Computed values

- KGaGeSeS<sub>3</sub> (space group P1): PBEsol average volume per atom 27.2 Å^3/atom
- ZnAg (space group P4/nmm): HSE06 (remark: doubtful: the k-mesh, or the interpolation on it, may be too coarse) average DOS within approximately ±0.2 eV of the Fermi level 0.217 states/eV per atom, Fermi velocity averaged over the Fermi surface 13.00 10⁵ m/s